Calculated properties

crystal	system	method	remark	result
α-cristobalite SiO2(101) with 4.9 single silanols per nm²	band of the antisymmetric Hf-Cl stretch of Cl bonded to Hf (the higher in wavenumber of 2 such; one mode per cell) at the reacting site after the step Hf-O-H* + HfCl4 → Hf-O-HfCl3* + HCl (earlier: HfCl4 binds at O-H and loses Cl as HCl, then H2O replaces the grafted group's Cl with OH, releasing HCl (three times)), 1.6 nm² cell	rev-vdW-DF2	such values missed their lab check in r2SCAN+rVV10; the product may have lower forms; less sure, as it couples to atoms that were held	harmonic frequency 378 1/cm
aqueous [SnF3]⁻	trigonal pyramidal, singlet	ωB97M-V/SMD//B3LYP-D4 with 12 explicit outer waters	-	Σq_IAO(outer H2O) -0.34 e